Calculated properties

Crystal, Symmetry, System, Functional, Remark, Result
"SiOCH, modeled as methylated amorphous SiO2 with 2.8 Si-CH3 and 1.4 OH per nm²", -, "reaction BuSH → SBu* + H* (by S-H scission, opening one of the surface's Si-O bonds; BuSH = butanethiol), 1.45 nm² slab cell, gas phase at 10 Pa", transition-state theory on HSE06-D3(BJ)//r²SCAN+rVV10, "r2SCAN+rVV10 missed its lab check on sticking probabilities; one patch of a glass that a learned potential made; the product can fall back, so it assumes a further step that takes 1 s; the slab may have a lower form", "base-10 logarithm of the per-site net rate in s⁻¹ at 150 °C, assuming no competing reactions -9.3; base-10 logarithm of the per-site net rate in s⁻¹ at 250 °C, assuming no competing reactions -10.2; base-10 logarithm of the per-site net rate in s⁻¹ at 350 °C, assuming no competing reactions -10.8; base-10 logarithm of the per-site net rate in s⁻¹ at 450 °C, assuming no competing reactions -11.2"
bare CoSi2(111) slab whose topmost trilayer is Si–Co–Si, -, "C atom (bonded to 3 H, and to Si of the surface) of intact adsorbed CH3, surface coverage 0.91 nm⁻²", r²SCAN+rVV10, -, bond distance R(C–H) 1.09 Å; adsorbate–surface C–Si bond length 1.89 Å; height z (z = 0 at the top heavy atom of the adsorbate-free surface) 1.9 Å
amorphous InGaZnO4, -, "O atom (neighbours Ga at 1.82 Å (which has 4 O), Zn at 1.97 Å (3 O), In at 2.09 Å (5 O); 2.41 Å from the defect) at an O vacancy (charge 0; the missing O was bonded to 1 In, 1 Ga and 1 Zn; nearest metals Zn at 1.7 Å, Ga at 1.7 Å, In at 2.5 Å, Ga at 2.6 Å and In at 2.9 Å)", r²SCAN ΔSCF, not checked against measurements; a learned potential made the glass; includes a lasting rearrangement of the glass, "E_B(O 1s) − ⟨E_B(O 1s, defect-free film)⟩ 0.06 eV"
"Si(100)-(2×1) with coadsorbed OH and H (one pair per dimer, all OH along one edge of the dimer row)", -, "band of the rock of CH3 bonded to C (mixed with the N-C stretch of CH2 bonded to C and N; the 2nd highest in wavenumber of 3 such; 3 modes per cell) at the reacting site after the step O-H* + Hf(NEtMe)4 → O-Hf(NEtMe)3* + HNEtMe, A_cell = 1.2 nm²", rev-vdW-DF2, not checked against measurements; the product may have lower forms, infrared intensity per cell for polarization perpendicular to the surface 39 km/mol
aqueous [Hf(C6H4O2)(OH)3(H2O)]⁻, -, "distorted octahedral, singlet, ligand bound by 2 phenolic O; ligand, in any protonation state: catecholate", ωB97M-V/SMD//B3LYP-D4 with no outer waters, -, net atomic charge of hafnium from intrinsic atomic orbitals 1.68 e; intrinsic atomic orbital charge on the catecholate ligand -1.29 e; average OH ligand charge (IAO) -0.52 e; IAO charge on the water ligand 0.16 e; charge of the most positive hydrogen atom in the intrinsic atomic orbital basis 0.433 e
"SrTiO3/BaTiO3 superlattice (perovskite structure, (001) orientation)", -, "1 and 1 cation planes in turn, stress-free, space group Cm, pseudocubic axes a ≤ b, single domain at 0 K and fixed strain", DFT (PBEsol), "the same calculation in r2SCAN+rVV10 missed its lab check; seems to include a switch that may be irreversible; the cell is polar, so this may be a frozen ferroelectric's response; omits the quantum motion that keeps real SrTiO3 non-polar", "cross-plane relative permittivity ε_r between applied fields of ±1 MV/cm 262; polarization induced by 1 MV/cm (normal to the layers, in the stiffer sense) 7.39 μC/cm²; energy density stored at 1 MV/cm (normal to the layers, in the stiffer sense) 3.27 J/cm³; polarization induced by 1 MV/cm (normal to the layers, in the softer sense) 38.81 μC/cm²; energy density stored at 1 MV/cm (normal to the layers, in the softer sense) 3.72 J/cm³"
bixbyite In2O3, -, "Cd_In, Wyckoff 24d, CN = 6 (O), d_avg = 2.19 Å, μ_i = μ_i(elemental phase)", hybrid DFT (HSE06), a lower state may be missing; not checked against measurements, "defect formation energy with E_F halfway between the VBM and CBM 3.04 eV; thermodynamically stable charge state at E_F = E_VBM + E_g/2 -1 e; defect formation energy ΔH_D,q (q = -1, E_F = E_V) 4.34 eV"
SrAu2Sn2, P4/nmm, r2SCAN structure, r²SCAN + Boltzmann transport with a constant relaxation time, this method missed its lab check on Hall coefficients for a constant mean free path, "ordinary Hall effect (OHE) coefficient in a weak a-axis magnetic field at 295 K (negative for electrons) 6.00 ×10⁻¹⁰ m³/C; 295 K low-field ordinary Hall coefficient (B along c, electrons negative, holes positive) -1.55 ×10⁻¹⁰ m³/C; directionally averaged low-field Hall coefficient R_0 at T = 295 K 3.48 ×10⁻¹⁰ m³/C"
amorphous In-Ga-Zn oxide (In:Ga:Zn = 2:1:1), -, "O atom (bonded to 1 In, 1 Ga and 1 Zn; 2.72 Å from the defect) at an O vacancy (charge +2; the missing O was bonded to 3 In and 1 Zn; nearest metals In at 2.1 Å, In at 2.4 Å, Zn at 2.5 Å, In at 2.8 Å and Zn at 3.1 Å)", DFT (r2SCAN), "not checked against measurements; a learned potential made the glass; includes a lasting rearrangement of the glass; without the cell's charged background, about 0.2 eV higher per unit of positive charge; with the core hole its sign may differ", "ΔE_B(O 1s, initial state) with respect to the pristine-film O average -0.14 eV; O 1s binding energy shift without final-state effects, relative to the same atom in the absence of the defect 0.02 eV"
hexagonal TaPbSe2, "P-6m2, no. 187", structure optimized with r2SCAN, r²SCAN with spin–orbit coupling, the lattice has imaginary phonons at 295 K in one or more functionals, ballistic conductance per unit area across the (0001) plane 0.161 ×10¹⁵ S/m²; ballistic conductance per unit area across the (10-10) plane 0.414 ×10¹⁵ S/m²; ballistic conductance per unit area across the (11-20) plane 0.397 ×10¹⁵ S/m²; ballistic conductance per unit area across the (10-11) plane 0.411 ×10¹⁵ S/m²
"fluorinated monoclinic ZrO2(-111), with 18.0 F per nm²", -, "reaction Zr* + 4 F* + 3 HBr(g) → Zr vacancy + ZrFBr3(g) + 3 HF(g) at a top Zr atom (originally bonded to already come out onto the surface, 6.4 Å from its site, and has 6 F), in a rebuilt form of the surface, 1.33 nm² cell", r²SCAN+rVV10, "this method missed its lab check on which materials etch; the surface has many rebuilt forms, and lower ones may exist; the surface is metastable, as it has a lower form", "overall reaction energy, normalised to the number of atoms removed 3.06 eV"
clean (111) surface of iridium, -, "surface Ir atom (bonded to H and 9 Ir; level with the adsorbate-free surface's top heavy atom; one of 2 alike) beside reacted Si2H6 (split into H2Si2 (on Ir) and 4 × H (on Ir)), surface coverage 0.98 nm⁻²", PBEsol ΔSCF on r²SCAN+rVV10 geometries, "its lab check passed, but had no case like this; other products may be lower", "Ir 4f7/2 BE (vs. E_F, one-point calibration to experiment) 60.36 eV; Ir 4f7/2 core-level shift with respect to the substrate line -0.45 eV"
CoSi2(001)/Pca2_1-Hf0.5Zr0.5O2(001)/CoSi2(001) junction in short circuit with Si termination of both electrodes, -, "8 cation planes thick, ordered alloy, fluorite-type CoSi2 strained to fit the film, abrupt single-domain model, polarization counted from cubic fluorite, at the interface that the polarization points toward", r²SCAN+rVV10, not checked against measurements; the electrode is strained by up to 5.1%, "interfacial Zr–Si contact density (Zr in the film, Si in the electrode) 15.1 per nm²; shortest Zr(film)–Si(electrode) distance 2.83 Å; average length of interfacial contacts between Zr atoms of the film and Si atoms of the electrode 2.93 Å"
gas-phase reaction CH3CHNC(CH3)NC(CH2)CH3 → CH3C(CH2)NCCH3 + CH3CHN, -, -, r²SCAN+rVV10//PBE0-D3(BJ), not checked against measurements, enthalpy change for the reaction at 298 K 306.1 kJ mol⁻¹
oxygen-containing Σ = 3 (112)[1-10] symmetrical tilt boundary in face-centred cubic Cu, -, areal solute density 1.6 atoms/nm², RPBE, the same calculation in r2SCAN missed its lab check, "lowest segregation energy E_seg,min with respect to the most stable solute site in bulk Cu (negative if bound) -0.66 eV"
amorphous Si:H at 10 at.% H concentration (cell composition H12Si108), -, "one HF molecule, within the 10-membered silicon ring at a single cell's bottleneck, centred 2.08 Å from the nearest atom of the undeformed glass, tightest contact 2.29 Å between H and Si", transition-state theory on r²SCAN+rVV10, "not checked against measurements; a learned potential made the glass; for the intact gas, which may also react with the glass; uncertain by an order of magnitude or more; a real film may be far more permeable", log10 of that cell's dilute-gas permeability in mol/(m s Pa) at 25 °C -71.4; log10 of that cell's dilute-gas permeability in mol/(m s Pa) at 200 °C -50.7; log10 of that cell's dilute-gas permeability in mol/(m s Pa) at 400 °C -40.2
an isolated pair of neutral N and Ca atoms, -, "lowest electronic state found, head-on collision, by centre-of-mass energy", scalar-relativistic PBE0, not checked against measurements, minimum approach distance at an energy of 1 eV 1.457 Å; minimum approach distance at an energy of 3 eV 1.349 Å; minimum approach distance at an energy of 10 eV 1.149 Å; minimum approach distance at an energy of 30 eV 0.948 Å; minimum approach distance at an energy of 100 eV 0.736 Å; minimum approach distance at an energy of 1000 eV 0.3381 Å
fcc Al, -, "vacancy-mediated germanium diffusion on the aluminum sublattice, path: the lowest for long-range travel", RPBE, the same calculation in PBEsol missed its lab check, "migration volume (positive if pressure raises the barrier) 3.6 Å3; minimum ∂E_m/∂ε_biax over orientations, (111) plane, tensile strain positive -23 meV/%; biaxial strain sensitivity of the activation energy for migration, (111) plane, tension positive, signed maximum over orientations -7 meV/%; minimum strain derivative of the migration barrier over orientations, uniaxial stress along [100] (tensile strain positive) -35 meV/%; max. dE_m/dε over orientations (uniaxial stress ∥ [100], tensile ε > 0) 10 meV/%"
interstitial C at the asymmetric 52.2° grain boundary (3 -4 0)/(2 -11 10) (Σ75) in bcc W, -, "site ranked 43 of 135 from the most stable by a learned potential, 0.66 solute atoms per nm²", RPBE, not checked against measurements, energy of segregation from the most favorable bulk W site (negative for exothermic segregation) -1.54 eV
neutral Mo atom interacting with a neutral Pb atom in vacuum, -, "lowest electronic state obtained, classical binary collision, repulsive part of the potential only, energy in the centre-of-mass frame", scalar-relativistic CCSD(T), not checked against measurements, momentum transfer cross-section σ_mt at a collision energy of 100 eV 5.78 Å²; momentum transfer cross-section σ_mt at a collision energy of 300 eV 3.67 Å²; momentum transfer cross-section σ_mt at a collision energy of 1000 eV 2.10 Å²; momentum transfer cross-section σ_mt at a collision energy of 3000 eV 1.17 Å²
Cp adlayer on aluminum-terminated Al3Ti(110), -, lateral cell area: 1.4 nm², r²SCAN+rVV10//rev-vdW-DF2, not checked against measurements, "mean formation energy per adsorbate at 0.7 per nm², against CH4(g) and H2(g) 5.94 eV; mean formation energy per adsorbate at 1.4 per nm², against CH4(g) and H2(g) 5.95 eV; mean formation energy per adsorbate at 2.1 per nm², against CH4(g) and H2(g) 5.99 eV; mean formation energy per adsorbate at 2.9 per nm², against CH4(g) and H2(g) 6.05 eV; mean formation energy per adsorbate at 3.6 per nm², against CH4(g) and H2(g) 6.14 eV; mean formation energy per adsorbate at 4.3 per nm², against CH4(g) and H2(g) 6.21 eV"
amorphous In-Ga-Zn oxide (In:Ga:Zn = 1:1:4), -, "O atom (bonded to 4 Zn at 1.92 to 2.03 Å), defect-free, quenched sample 2", DFT (r2SCAN), such values missed their lab check; a learned potential made the glass, ¹⁷O quadrupolar coupling constant C_Q 1.89 MHz; η_Q 0.67
tetragonal Al3Ru2, "I4/mmm, no. 139", "single Ru self-diffusion hop by the vacancy mechanism, 3.02 Å hop along (0, 0, -0.21) in fractional coordinates", LAK + a wind-force scattering model, the same calculation in r2SCAN missed its lab check; its sign is often wrong in transition metals, "wind effective valence times resistivity, K, with the current parallel to the atomic jump (negative sign for a wind force along the electron flow) -376 uOhm cm"
reaction Al(N(CH3)2)2(acac)* → Al(N(CH3)2)2* + acac* on Al-terminated RuAl(100), -, acac: acetylacetonate, harmonic transition-state theory on rev-vdW-DF2, this method missed its lab check on barriers, "200 °C forward rate constant, log10(k/s⁻¹) -5.7; 300 °C forward rate constant, log10(k/s⁻¹) -2.5; 400 °C forward rate constant, log10(k/s⁻¹) -0.3; lg(k_rev/s⁻¹) at 300 °C, site-normalised, unit coverages 5.1; common logarithm of the reaction probability per molecule striking the surface from the gas at 300 °C 0.0"
layer of adsorbed NH2 on the Al-terminated γ-TiAl(110) slab, -, lateral cell area: 1.37 nm², r²SCAN+rVV10//rev-vdW-DF2, not checked against measurements; the slab's lower magnetic state isn't used, "mean formation energy per adsorbate at 0.7 per nm², against NH3(g) and H2(g) -1.05 eV; mean formation energy per adsorbate at 2.9 per nm², against NH3(g) and H2(g) -0.94 eV; mean formation energy per adsorbate at 4.4 per nm², against NH3(g) and H2(g) -0.89 eV; mean formation energy per adsorbate at 10.2 per nm², against NH3(g) and H2(g) -0.74 eV"
EtI adsorbed on bare Ru(0001), -, "molecular adsorbate, areal density 0.99 nm⁻²", r²SCAN+rVV10, "at best metastable, as a reacted form is lower in r2SCAN+rVV10", "adsorbate charge state from Bader charge analysis (net charge, electron gain negative) 0.11 e; Φ(with adsorbate) − Φ(without adsorbate) -1.12 eV"
the reaction TiCp(NH)Cl* → TiCpNCl* + H* on N/Ti-terminated TiN(100), -, -, harmonic transition-state theory on RPBE//rev-vdW-DF2, -, "200 °C forward rate constant, log10(k/s⁻¹) -2.7; 300 °C forward rate constant, log10(k/s⁻¹) 0.0; 400 °C forward rate constant, log10(k/s⁻¹) 1.9; lg(k_rev/s⁻¹) at 300 °C, site-normalised, unit coverages 6.9"
gas-phase dissociative electron attachment e⁻ + Zr(SMe)4 → Zr(SMe)3 + SMe⁻, -, -, B2GP-PLYP-D3(BJ)//ωB97X-D3(BJ), not checked against measurements, 0 K thermochemical threshold energy 2.09 eV
gaseous C5F10O, -, name: perfluoro(3-methyl-2-butanone), binary-encounter-Bethe (BEB) theory on Hartree-Fock orbitals with an ωB97M-V threshold, not checked against measurements, total ionization cross section at an incident electron energy of 12 eV 0.0148 Å²; total ionization cross section at an incident electron energy of 15 eV 0.185 Å²; total ionization cross section at an incident electron energy of 20 eV 0.842 Å²; total ionization cross section at an incident electron energy of 30 eV 5.14 Å²; total ionization cross section at an incident electron energy of 50 eV 11.3 Å²; total ionization cross section at an incident electron energy of 70 eV 14.3 Å²
gas-phase ion-pair formation e⁻ + Mo(iPrCp)2 → Mo(iPrCp)⁺ (rearranged) + iPrCp⁻ + e⁻, -, -, ωB97M-V//ωB97X-D3(BJ), not checked against measurements, 0 K thermochemical threshold energy 9.31 eV
CuAl2, I4/mcm, "free-standing 0.57 nm thick (110) film, 5 atomic layers, both faces Al-terminated and cut 1.35 Å above the next Al layer, with 4.9 N atoms/nm² adsorbed in an ordered layer on the top face, 300 K, current along [1-1-1]", RPBE on rescaled r²SCAN geometries, not checked against measurements, ballistic Landauer conductance per width 5.66 G₀/nm; Sharvin conductance per unit cross section G_Sh/A 0.761 ×10¹⁵ S/m²; specific ballistic conductance (G/A) divided by its bulk value 0.784; conductivity normalised by its bulk value at the same constant τ 0.458; ballistic conductance relative to the clean film along the same crystal direction 0.727
gas-phase dissociation CuEt → Cu + C2H5, -, -, r²SCAN-D4//ωB97X-D3(BJ), not checked against measurements, bond dissociation energy D_0 2.21 eV